DFT results

Q: What does PBEsol give for the band of the bend of OH bonded to two Hf (mixed with the Hf-O stretch of OH bonded to Hf; the 5th highest in wavenumber of 7 such; one mode per cell) at the reacting site before the step O-H* + O-Hf(OH)3* → (O)2Hf(OH)2* + H2O (earlier: HfCl4 binds at O-H and loses Cl as HCl, then H2O replaces the grafted group's Cl with OH, releasing HCl (three times)) on OH-covered monoclinic HfO₂(1̄11) (2.3 terminal OH nm⁻², 2.3 bridging OH nm⁻²) (supercell cross-section 1.3 nm²) (remark: such values missed their lab check in r2SCAN+rVV10)?
A: The harmonic wavenumber is 687 cm⁻¹.

Task: estimate the HSE06 at r2SCAN's lattice result for a H interstitial defect next to a P substitutional on Si in zincblende SiC (3C polytype, charge 0, C3v symmetry, local vibrational mode: the highest of 4 found about its light atoms, 2-fold degenerate) (remark: the defect has a further local mode, which wasn't calculated).
Answer: harmonic wavenumber 1476 cm⁻¹

Task: estimate the rev-vdW-DF2 result for the band of the rock of CH3 bonded to C (mixed with the rock of CH3 bonded to N; one mode per cell) at the reacting site after the step (O)2Hf(NEtMe)2* + H2O → (O)2Hf(NEtMe)(OH)* + HNEtMe (earlier: Hf(NEtMe)4 binds at O-H and loses NEtMe as HNEtMe, then the grafted group loses NEtMe as HNEtMe to another O-H) on a-SiO₂ (4.1 OH/nm²) (supercell cross-section 1.5 nm²) (remark: such values missed their lab check in r2SCAN+rVV10; one small patch, and a learned potential made the glass; the product may have lower forms).
Answer: harmonic wavenumber 1067 cm⁻¹

Task: estimate the r2SCAN+rVV10 result for a gain peak (mostly the antisymmetric C-H stretch of CH3 bonded to C) in the infrared difference spectrum (after less before, reacting groups only, field normal to the surface, 20 cm-1 line width) of the step Ru(EtCp)2 → C14H17Ru* + H* (Ru(EtCp)2 dissociates at a C-H bond of an ethyl's CH3) on bare Ir(111) (1.0 nm² cell) (remark: such values missed their lab check in r2SCAN+rVV10; the product may have lower forms).
Answer: harmonic wavenumber 3067 cm⁻¹

Q: What does rev-vdW-DF2 give for the band of the N-H stretch of hydrogen-bonded NH2 bonded to Hf and Si (one mode per cell) at the reacting site after the step N-H* + HfCl4 → N-HfCl3* + HCl on β-Si₃N₄(0001) covered with NH₂ (6.0 nm⁻²) and NH (6.0 nm⁻²) (supercell cross-section 1.5 nm²) (remark: such values missed their lab check in r2SCAN+rVV10; the product may have lower forms)?
A: The harmonic wavenumber is 3208 cm⁻¹.

Q: What does r2SCAN give for a Te substitutional on As next to a N substitutional on As in zincblende GaAs (charge +1, Cs symmetry, local vibrational mode: the 2nd highest of 3)?
A: The harmonic wavenumber is 444 cm⁻¹, the harmonic mode frequency ω (64-site supercell, Brillouin zone sampled at one point) is 449 cm⁻¹ and the localised-mode wavenumber in the harmonic approximation for ¹⁵N rather than ¹⁴N on the defect's N site is 430 cm⁻¹.

Task: estimate the r2SCAN+rVV10 result for the band of the rock of CH3 bonded to N (mixed with the antisymmetric N-C stretch of CH3 bonded to N; the 2nd highest in wavenumber of 3 such; 6 modes per cell) at the reacting site after the step Ti(NMe2)4 → Ti(NMe2)3* + NMe2* on bare Ru(0001) (1.0 nm² cell) (remark: such values missed their lab check in r2SCAN+rVV10; the product may have lower forms).
Answer: intensity-weighted mean harmonic frequency 1137 cm⁻¹ and harmonic frequency with H replaced by D 952 cm⁻¹

Task: estimate the rev-vdW-DF2 result for the band of the antisymmetric deformation of CH3 bonded to N (mixed with the antisymmetric deformation of CH3 bonded to C; 6 modes per cell) at the reacting site after the step N-H* + Hf(NEtMe)4 → N-Hf(NEtMe)3* + HNEtMe on Si(100)-(2×1):H,NH₂ (one of each per dimer, NH₂ at the same end of every dimer in a row) (supercell cross-section 1.2 nm²) (remark: the product may have lower forms).
Answer: intensity-weighted mean harmonic frequency 1435 cm⁻¹

Task: estimate the PBEsol result for the band of the W-F stretch of F bonded to W (mixed with the bend of OH bonded to two Zn; the lower in wavenumber of 2 such; one mode per cell) at the reacting site before the step O-H* + O-WF5* → (O)2WF4* + HF (earlier: WF6 binds at O-H and loses F as HF) on a-InGaZnO₄ (6.9 OH/nm²) (supercell cross-section 1.2 nm²) (remark: such values missed their lab check in r2SCAN+rVV10; one small patch, and a learned potential made the glass).
Answer: harmonic wavenumber 607 cm⁻¹

Q: What does PBEsol at r2SCAN's lattice give for a La substitutional on Al next to a C substitutional on Al in alpha-Al₂O₃ (space group R3̄c) (charge -2, C1 symmetry, local vibrational mode: the 2nd highest of 2, mainly a stretch of O-C) (remark: its lab check passed, but had no case like this)?
A: The harmonic wavenumber is 943 cm⁻¹.

Task: estimate the HSE06 at r2SCAN's lattice result for a Ge substitutional on Al next to a B substitutional on Al in 2H-AlN (charge +1, Cs symmetry, local vibrational mode: the highest of 2, mostly of atoms other than the defect's B, in a phonon gap) (remark: its lab check passed, but had no case like this).
Answer: harmonic wavenumber 607 cm⁻¹

Q: What does r2SCAN give for a Be substitutional on Ga next to an As substitutional on N in hexagonal GaN (charge 0, Cs symmetry, local vibrational mode: the highest of 2, in a phonon gap) (remark: its lab check passed, but had no case like this)?
A: The harmonic wavenumber is 427 cm⁻¹.

Q: What does r2SCAN+rVV10 give for the band of the bend of CH bonded to two C and Ru (mixed with the C-C stretch of CH bonded to two C and Ru; the 3rd highest in wavenumber of 6 such; 2 modes per cell) at the reacting site after the step RuCp2 → Ru(C5H5)* + C5H5* on bare Mo(110) (1.1 nm² cell) (remark: such values missed their lab check in r2SCAN+rVV10; the product may have lower forms)?
A: The intensity-weighted mean harmonic frequency is 1070 cm⁻¹.

Q: What does r2SCAN give for an O substitutional on S next to a Cl substitutional on S in molybdenite (MoS₂) (space group P6₃/mmc) (2H polytype, at the measured lattice, charge +1, C3v symmetry, local vibrational mode: the highest of 3)?
A: The harmonic wavenumber is 530 cm⁻¹ and the ω_harm (¹⁶O→¹⁸O at defect O) is 507 cm⁻¹.

Task: estimate the HSE06 at r2SCAN's lattice result for a Si substitutional on Sn in cassiterite (SnO₂) (charge 0, D2h symmetry, local vibrational mode: the 3rd highest of 3, in a phonon gap) (remark: its lab check passed, but had no case like this; may lie within the host's longitudinal optical band).
Answer: harmonic wavenumber 392 cm⁻¹

Task: estimate the RPBE at r2SCAN's lattice result for a Si substitutional on Y next to a N substitutional on O in bixbyite Y₂O₃ (charge 0, C1 symmetry, local vibrational mode: the 3rd highest of 4) (remark: its lab check passed, but had no case like this).
Answer: harmonic wavenumber 682 cm⁻¹